Computed values

Cd$_{3}$MgSTe$_{3}$ [Pm, No. 6] by GW (G0W0@r2SCAN) -> theoretical bandgap 1.50 eV
Ge$_{5}$Se$_{5}$SnTe [P3m1, No. 156], at 1 GPa by HSE06 -> theoretical bandgap 0.59 eV
Mg$_{2}$SSe [R-3m, No. 166], -0.5% biaxial strain in the (0001) plane by HSE06 -> theoretical bandgap 2.86 eV
Cu$_{2}$HgSSnTe$_{3}$ [Cm, No. 8], at 4.5 GPa by HSEsol (remark: doubtful) -> theoretical bandgap 0.63 eV
BaGe$_{3}$Rh [I4mm, No. 107] by vdW-DF-C09 -> theoretical bandgap 0.00 eV
IrRh$_{3}$ [P-6m2, No. 187] by HSE03 -> theoretical bandgap 0.00 eV
BGeLiO$_{4}$ [I-4, No. 82], on the lattice of LiBSiO4 by GW (G0W0@HSE06) -> theoretical bandgap 8.74 eV
CsZnAs [P-6m2] by r2SCANh -> theoretical bandgap 1.23 eV